DFT results

Task: estimate the PET-OMAD-S+D3(BJ) (machine-learned potential) result for Be3ZnTe3S (space group Ima2).
Answer: volume 21 Å³/atom